Task: estimate the PET-OMat-S+D3(BJ) (machine-learned potential) result for 2H-WSe2 (-3.6% biaxial strain parallel to (0001)).
Answer: energy relative to the unstrained cell 38.50 meV/atom and mean in-plane stress, positive in tension -9.031 GPa

Q: What does LDA give for Cs2CdPbBr6 in P4/mmm, No. 123 (-1.5% biaxial strain parallel to (100))?
A: The energy relative to the unstrained cell is 3.895 meV/atom and the mean in-plane stress, positive in tension is -1.241 GPa.

Q: What does r2SCAN give for Ti2SiGeO8 in Imm2, No. 44 (-2% biaxial strain parallel to (001))?
A: The energy relative to the unstrained cell is 10.67 meV/atom and the mean in-plane stress, positive in tension is -8.847 GPa.

Q: What does PET-OMat-S (machine-learned potential) give for B27 FeB (-1.5% biaxial strain parallel to (001))?
A: The energy relative to the unstrained cell is 5.109 meV/atom and the mean in-plane stress, positive in tension is -6.995 GPa.

Task: estimate the PBE result for Pb5SnS4Se2 in C2/m, No. 12 (ε_[010] = -3%, uniaxial).
Answer: energy relative to the unstrained cell 4.848 meV/atom and uniaxial stress, positive in tension -1.816 GPa

Task: estimate the MACE-MPA-0 (machine-learned potential) result for Ge6SSe2Te3 in C2, No. 5 (+1% biaxial strain parallel to (001)).
Answer: energy relative to the unstrained cell 0.664 meV/atom and mean in-plane stress, positive in tension 0.414 GPa

Q: What does PBEsol give for tetragonal BaO2 (-1.6% biaxial strain parallel to (100))?
A: The energy relative to the unstrained cell is 4.096 meV/atom and the mean in-plane stress, positive in tension is -2.343 GPa.

Q: What does PBE give for SiO2 in Fd-3m (+2.4% uniaxial strain along [111], other dimensions held)?
A: The energy relative to the unstrained cell is 7.221 meV/atom and the uniaxial stress, positive in tension is 5.902 GPa.

Task: estimate the PBE+D3(BJ) result for SbSBr in Pnma, No. 62 ((001) in-plane biaxial strain of +2.25%, no out-of-plane cell relaxation).
Answer: energy relative to the unstrained cell 4.398 meV/atom and mean in-plane stress, positive in tension 1.193 GPa

Task: estimate the MACE-MPA-0+D3(BJ) (machine-learned potential) result for CdZnGa4O8 in F-43m, No. 216 (ε_[110] = -2.4%, uniaxial).
Answer: energy relative to the unstrained cell 3.478 meV/atom and uniaxial stress, positive in tension -4.163 GPa

Task: estimate the PBEsol result for CuIn4AuSn4 in C2 (-0.75% biaxial strain in the (001) plane) (remark: doubtful).
Answer: energy relative to the unstrained cell 0.956 meV/atom

Task: estimate the rev-vdW-DF2 result for PdSe2O5 in C2/c, No. 15 (sheared by +6.75% between the [001] and [010] axes).
Answer: energy relative to the unstrained cell 5.085 meV/atom and shear stress 1.668 GPa

Q: What does PBE+D3 give for ZB GaAs (sheared by +1.5% between the [110] and [001] axes)?
A: The energy relative to the unstrained cell is 0.887 meV/atom and the shear stress is 0.781 GPa.

Task: estimate the MACE-MPA-0 (machine-learned potential) result for LaYNb2O8 in C2, No. 5 (sheared by +1.12% between the [001] and [010] axes).
Answer: energy relative to the unstrained cell 0.213 meV/atom and shear stress 0.448 GPa

Task: estimate the PBE result for cubic SrHfO3 in Pm-3m (+1.6% uniaxial strain along [110], other dimensions held).
Answer: energy relative to the unstrained cell 2.967 meV/atom and uniaxial stress, positive in tension 4.452 GPa

Task: estimate the PET-OMat-S (machine-learned potential) result for Ag5Pb2O6 in P-31m (+2.25% shear strain between [0001] and [11-20]).
Answer: energy relative to the unstrained cell 0.256 meV/atom and shear stress 0.221 GPa

Task: estimate the PBE result for ordered Cd0.4Zn0.6O in R3m, No. 160 ((10-10) in-plane biaxial strain of +3%, no out-of-plane cell relaxation).
Answer: energy relative to the unstrained cell 18.42 meV/atom and mean in-plane stress, positive in tension 6.747 GPa

Q: What does CHGNet 0.3.0 (machine-learned potential) give for TiO2-B (ε_[001] = +2.4%, uniaxial)?
A: The energy relative to the unstrained cell is 3.159 meV/atom and the uniaxial stress, positive in tension is 3.347 GPa.

Task: estimate the PET-OMat-S (machine-learned potential) result for Ta2O5 in Pmm2, No. 25 (ε_[001] = -0.5%, uniaxial).
Answer: energy relative to the unstrained cell 0.305 meV/atom and uniaxial stress, positive in tension -1.487 GPa

Q: What does PBE give for ordered CdS0.75Se0.25 in Cm, No. 8 ((001) in-plane biaxial strain of -4.5%, no out-of-plane cell relaxation) (remark: doubtful)?
A: The energy relative to the unstrained cell is 44.85 meV/atom.

Task: estimate the PBE result for ScInAl2N4 in I-4 (+1% biaxial strain in the (001) plane).
Answer: energy relative to the unstrained cell 1.281 meV/atom and mean in-plane stress, positive in tension 1.631 GPa

Task: estimate the SevenNet-0 (machine-learned potential) result for Mn4HgPb in P-6m2, No. 187 (+1.2% biaxial strain parallel to (10-10)).
Answer: energy relative to the unstrained cell 1.449 meV/atom and mean in-plane stress, positive in tension 1.081 GPa

Task: estimate the PW91 result for Ti12In2TlSn in P-6m2 (+0.75% uniaxial strain along [0001]) (remark: doubtful: it includes the strain energy of another functional's geometry).
Answer: energy relative to the unstrained cell -1.374 meV/atom

Task: estimate the MACE-MPA-0 (machine-learned potential) result for Sc2In2GaN5 in Cm, No. 8 (sheared by +1.5% between the [100] and [010] axes).
Answer: energy relative to the unstrained cell 0.571 meV/atom and shear stress 1.036 GPa